DFT results

| Compound | Space group | Method | Result |
|---|---|---|---|
| NiSeO2 | P1 | r2SCAN+U | volume per atom 14.7 Å³/atom |
| IrRb2BrCl5 | I4mm | r2SCAN+rVV10 | Drude plasma energy ħΩ_p 1.29 eV; root mean square (RMS) electron velocity on the Fermi surface 1.61 ×10⁵ m/s; ρ·λ 49.4 ×10⁻¹⁶ Ω m²; degree of transport spin polarisation -100 % |